Computed values

When Ga2GeI8 (C2/m) is calculated with r²SCAN+rVV10, the volume is 41.2 Å³/atom.
When trigonal Bi₂Ga₂Te₅ (P3̄m1) is calculated with rev-vdW-DF2, the density is 7.17 g/cm³, the energy above competing phases is 90 meV/atom and the states at Fermi level is 0.39 per eV per atom.
We ran r²SCAN on hexagonal Ti₂CrB₆ (P6/mmm) and found that its formation energy is -0.85 eV/atom.
We ran r²SCAN on orthorhombic Mg₆GaGe₂ (Immm) and found that its density is 3.05 g/cm³, its energy above competing phases is 31 meV/atom, its cohesive energy is 2.57 eV/atom and its states at Fermi level is 0.26 per eV per atom.
We ran r²SCAN+U on the (101) face of orthorhombic SrV₁₀O₁₅ (Cmce) and found that its adsorption energy of NH3 on a metal or metalloid ion is -1.52 eV.
We ran r²SCAN+rVV10 on rhombohedral Sb₂SiTe₄ (R3̄m) and found that its net magnetic moment is 0.00 μB/atom.
When interstitial zinc in orthorhombic lutetium molybdate (Pbcn) is calculated with r²SCAN, the binding energy of one added Zn atom is -1.84 eV, the voltage for one added Zn atom is -0.92 V, the volume that one added Zn atom takes up is -24.4 Å³ and the change of the cell's net moment with one Zn atom added is 0.00 μB.
We ran HSE06 on monoclinic BaSr₃Sn₄O₁₂ (Pm) and found that its theoretical band gap is 3.36 eV.